DFT results

Formula, System, Theory, Remark, Result
free-standing (001) slab of polar orthorhombic (Pca21) HfO2 with 6 cation layers, "polar along c, 2 F⁻_ads (positive face) and 2 F_O (negative face) per 26 Å² surface cell, polarity labels refer to the as-cut slab", r²SCAN+rVV10, "not checked against measurements; the film left that phase as it relaxed, and what it became depends on the search", "mean bond distance from F to its 2 nearest-neighbor cations at the surface the polarization points toward 2.13 Å; avg. Bader charge of F (CN = 2, +P surface) -0.75 e; mean bond distance from O to its 2 nearest-neighbor cations at the surface the polarization points toward 1.96 Å; avg. Bader charge of O (CN = 2, +P surface) -1.23 e; mean bond distance from O to its 3 nearest-neighbor cations at the surface the polarization points toward 2.09 Å; avg. Bader charge of O (CN = 3, +P surface) -1.30 e"
free-standing (111) slab of polar orthorhombic (Pca21) Hf0.5Zr0.5O2 with 5 cation layers, "P along c, Hf and Zr ordered on alternate planes, F⁻ adsorption on the positive side and F-for-O substitution on the negative side, 1 of each per 45 Å²", r²SCAN+rVV10, not checked against measurements, mean bond length of fluorine with 2 cation neighbours on the negatively polarised face 2.17 Å; average net Bader charge of F with 2 cation neighbors at the P− surface -0.78 e; mean bond length of oxygen with 2 cation neighbours on the negatively polarised face 1.99 Å; average net Bader charge of O with 2 cation neighbors at the P− surface -1.26 e; mean bond length of oxygen with 3 cation neighbours on the negatively polarised face 2.15 Å; average net Bader charge of O with 3 cation neighbors at the P− surface -1.33 e
free-standing (111) slab of polar orthorhombic (Pca21) ZrO2 with 10 cation layers, "polarization along c, 1 F⁻ adsorbed on the positive surface and 1 O replaced by F on the negative surface per 46 Å² cell", r²SCAN+rVV10, not checked against measurements, mean bond length of fluorine with 2 cation neighbours on the negatively polarised face 2.19 Å; average net Bader charge of F with 2 cation neighbors at the P− surface -0.79 e; mean bond length of oxygen with 2 cation neighbours on the negatively polarised face 2.00 Å; average net Bader charge of O with 2 cation neighbors at the P− surface -1.27 e; mean bond length of oxygen with 3 cation neighbours on the negatively polarised face 2.16 Å; average net Bader charge of O with 3 cation neighbors at the P− surface -1.33 e